Calculated properties

non-crystalline InGaZnO4 formed by cooling at 270 kelvin per picosecond, O atom (bonded to 1 In, 1 Ga and 1 Zn at 1.84 to 2.09 Å), defect-free, melt-quenched sample 5 by DFT-r2SCAN (remark: such values missed their lab check; a learned potential made the glass) => quadrupole coupling C_Q of ¹⁷O 3.96 MHz, field-gradient asymmetry η 0.83